First-principles data

| formula | system | theory | remark | result |
|---|---|---|---|---|
| CH₃NH₂* dissociation to CH₃* + NH₂* on TaSi₂(101̄2)-Si | - | harmonic transition-state theory on r²SCAN+rVV10//rev-vdW-DF2 | the same calculation in rev-vdW-DF2 missed its lab check on barriers | log₁₀ of the forward rate constant k_f (s⁻¹) at 200 °C -1.0; log₁₀ of the forward rate constant k_f (s⁻¹) at 300 °C 1.7; log₁₀ of the forward rate constant k_f (s⁻¹) at 400 °C 3.7; log10 of the site-normalized backward rate constant in s⁻¹ at unit coverages, 300 °C -11.5; reactive sticking coefficient at 300 °C (log10) -6.0 |
| the reaction CH3CH(CH3)OH* → CH3CH(CH2)OH* + H* on Ni(111) | - | harmonic transition-state theory on optB88-vdW//rev-vdW-DF2 | the same calculation in rev-vdW-DF2 missed its lab check on barriers | log₁₀ of the forward rate constant k_f (s⁻¹) at 200 °C 3.8; log₁₀ of the forward rate constant k_f (s⁻¹) at 300 °C 5.2; log₁₀ of the forward rate constant k_f (s⁻¹) at 400 °C 6.3; log10 of the site-normalized backward rate constant in s⁻¹ at unit coverages, 300 °C 7.0; reactive sticking coefficient at 300 °C (log10) -4.7 |
| reaction MoH2Cp2* → MoHCp2* + H* on Mo/N-terminated β-Mo2N(001) | - | harmonic transition-state theory on rev-vdW-DF2 | this method missed its lab check on barriers; it probably has a faster way to split | log₁₀ of the forward rate constant k_f (s⁻¹) at 200 °C 9.0; log₁₀ of the forward rate constant k_f (s⁻¹) at 300 °C 9.7; log₁₀ of the forward rate constant k_f (s⁻¹) at 400 °C 10.3; log10 of the site-normalized backward rate constant in s⁻¹ at unit coverages, 300 °C 10.5; reactive sticking coefficient at 300 °C (log10) 0.0 |
| H atom transfer from adsorbed C₂H₂ to the Si-terminated Mo₅Si₃(110) surface, leaving CHC* | - | harmonic transition-state theory on rev-vdW-DF2 | this method missed its lab check on barriers | log₁₀ of the forward rate constant k_f (s⁻¹) at 200 °C -2.2; log₁₀ of the forward rate constant k_f (s⁻¹) at 300 °C 0.6; log₁₀ of the forward rate constant k_f (s⁻¹) at 400 °C 2.5; log10 of the site-normalized backward rate constant in s⁻¹ at unit coverages, 300 °C 2.6; reactive sticking coefficient at 300 °C (log10) 0.0 |
| MoF₆* → MoF₅* + F* on Mo(110) precovered with 5.3 H/nm² | 1.12 nm² cell | harmonic transition-state theory on RPBE//rev-vdW-DF2 | DFT didn't follow the whole path; the saddle is mainly another motion than the bond's breaking; may be too fast, as any rise to the separated fragments isn't counted; further bonds break past the saddle | log₁₀ of the forward rate constant k_f (s⁻¹) at 200 °C 3.8; log₁₀ of the forward rate constant k_f (s⁻¹) at 300 °C 5.2; log₁₀ of the forward rate constant k_f (s⁻¹) at 400 °C 6.2 |
| decomposition of adsorbed CH₂C(O)O to adsorbed CH₂ and adsorbed CO₂ on the Ru(0001) surface | - | harmonic transition-state theory on optB88-vdW//rev-vdW-DF2 | the same calculation in rev-vdW-DF2 missed its lab check on barriers | log₁₀ of the forward rate constant k_f (s⁻¹) at 200 °C 2.2; log₁₀ of the forward rate constant k_f (s⁻¹) at 300 °C 4.3; log₁₀ of the forward rate constant k_f (s⁻¹) at 400 °C 5.8; log10 of the site-normalized backward rate constant in s⁻¹ at unit coverages, 300 °C 5.9 |
| step in which adsorbed CHCHC(CHC)CHC and adsorbed O react to give adsorbed CCHC(CHC)CHC and adsorbed OH on Co(0001) | - | harmonic transition-state theory on optB88-vdW//rev-vdW-DF2 | the same calculation in rev-vdW-DF2 missed its lab check on barriers | log10 of the forward reaction rate per site in s⁻¹ at unit coverages and 200 °C 0.3; log10 of the forward reaction rate per site in s⁻¹ at unit coverages and 300 °C 2.6; log10 of the forward reaction rate per site in s⁻¹ at unit coverages and 400 °C 4.2; log10 of the site-normalized backward rate constant in s⁻¹ at unit coverages, 300 °C 5.3 |
| CH₃NCH₂* ⟶ CH₂NCH₂* + H* at the Si-terminated (011) facet of PtSi (lattice constants b < a < c) | - | harmonic transition-state theory on optB88-vdW//rev-vdW-DF2 | the same calculation in rev-vdW-DF2 missed its lab check on barriers; the barrier may be too low, as DFT didn't follow the whole path | log₁₀ of the forward rate constant k_f (s⁻¹) at 200 °C 0.5; log₁₀ of the forward rate constant k_f (s⁻¹) at 300 °C 2.5; log₁₀ of the forward rate constant k_f (s⁻¹) at 400 °C 3.9; log10 of the site-normalized backward rate constant in s⁻¹ at unit coverages, 300 °C 5.3; reactive sticking coefficient at 300 °C (log10) 0.0 |
| reaction Al(N(CH3)2)(EtCp)* → Al(EtCp)* + N(CH3)2* on Al/Ni-terminated NiAl(110) | - | harmonic transition-state theory on r²SCAN+rVV10//rev-vdW-DF2 | the same calculation in rev-vdW-DF2 missed its lab check on barriers | log₁₀ of the forward rate constant k_f (s⁻¹) at 200 °C 5.1; log₁₀ of the forward rate constant k_f (s⁻¹) at 300 °C 6.4; log₁₀ of the forward rate constant k_f (s⁻¹) at 400 °C 7.4; log10 of the site-normalized backward rate constant in s⁻¹ at unit coverages, 300 °C 9.2 |
| RhCl(CO)₂(a) → RhCl(CO)(a) + CO(a) on oxygen-precovered rhodium (111) at 6.0 O nm⁻² | 1.01 nm² cell | harmonic transition-state theory on optB88-vdW//rev-vdW-DF2 | the same calculation in rev-vdW-DF2 missed its lab check on clean surfaces' barriers; the barrier may be too high, as the path starts above the reactants' lowest state; may be too fast, as any rise to the separated fragments isn't counted | log₁₀ of the forward rate constant k_f (s⁻¹) at 200 °C 8.2; log₁₀ of the forward rate constant k_f (s⁻¹) at 300 °C 9.0; log₁₀ of the forward rate constant k_f (s⁻¹) at 400 °C 9.5; log10(reaction probability per collision from the gas) at 300 °C, site blocking by the layer ignored 0.0 |
| *WOCl₄ → *WOCl₃ + *Cl on t-WSi₂(112) (tetragonal phase, Si-terminated) | - | harmonic transition-state theory on optB88-vdW//rev-vdW-DF2 | the same calculation in rev-vdW-DF2 missed its lab check on barriers; the barrier may be too low, as DFT didn't follow the whole path; the saddle is mainly another motion than the bond's breaking | log₁₀ of the forward rate constant k_f (s⁻¹) at 200 °C 8.8; log₁₀ of the forward rate constant k_f (s⁻¹) at 300 °C 9.4; log₁₀ of the forward rate constant k_f (s⁻¹) at 400 °C 9.9; reactive sticking coefficient at 300 °C (log10) 0.0 |
| decomposition of chemisorbed or physisorbed Ti(NH₃)Cl₃ to surface-bound Ti(NH₃)Cl₂ and Cl on N/Ti-terminated TiN(100) | - | harmonic transition-state theory on optB88-vdW//rev-vdW-DF2 | the same calculation in rev-vdW-DF2 missed its lab check on barriers | log₁₀ of the forward rate constant k_f (s⁻¹) at 200 °C 3.5; log₁₀ of the forward rate constant k_f (s⁻¹) at 300 °C 5.3; log₁₀ of the forward rate constant k_f (s⁻¹) at 400 °C 6.6 |
| elementary step SiCl₄* → SiCl₃* + Cl* over the silicon-terminated (021) facet of C49-phase TiSi₂ (axis convention a < c < b) | - | harmonic transition-state theory on RPBE//rev-vdW-DF2 | DFT didn't follow the whole path; the reactant is unbound in this method, so this means little | log₁₀ of the forward rate constant k_f (s⁻¹) at 200 °C 1.8; log₁₀ of the forward rate constant k_f (s⁻¹) at 300 °C 3.6; log₁₀ of the forward rate constant k_f (s⁻¹) at 400 °C 4.9 |
| reaction AlH3(N(CH3)3)* → AlH2(N(CH3)3)* + H* on Al-terminated θ-CuAl2(001) | - | harmonic transition-state theory on RPBE//rev-vdW-DF2 | - | log₁₀ of the forward rate constant k_f (s⁻¹) at 200 °C 6.9; log₁₀ of the forward rate constant k_f (s⁻¹) at 300 °C 8.0; log₁₀ of the forward rate constant k_f (s⁻¹) at 400 °C 8.9; log10 of the site-normalized backward rate constant in s⁻¹ at unit coverages, 300 °C 9.3; reactive sticking coefficient at 300 °C (log10) -1.2 |
| the reaction CHNH* → CH* + NH* on W(110) | - | harmonic transition-state theory on rev-vdW-DF2 | this method missed its lab check on barriers | log₁₀ of the forward rate constant k_f (s⁻¹) at 200 °C 8.0; log₁₀ of the forward rate constant k_f (s⁻¹) at 300 °C 8.9; log₁₀ of the forward rate constant k_f (s⁻¹) at 400 °C 9.5; log10 of the site-normalized backward rate constant in s⁻¹ at unit coverages, 300 °C -3.7 |
| scission of CH₂NCH* into CH₂NC* and H* on the (100) face of the δ phase of Ni₂Si terminated by Ni (axes b < a < c) | - | harmonic transition-state theory on rev-vdW-DF2 | this method missed its lab check on barriers | log₁₀ of the forward rate constant k_f (s⁻¹) at 200 °C 3.9; log₁₀ of the forward rate constant k_f (s⁻¹) at 300 °C 5.3; log₁₀ of the forward rate constant k_f (s⁻¹) at 400 °C 6.4; log10 of the site-normalized backward rate constant in s⁻¹ at unit coverages, 300 °C 5.4 |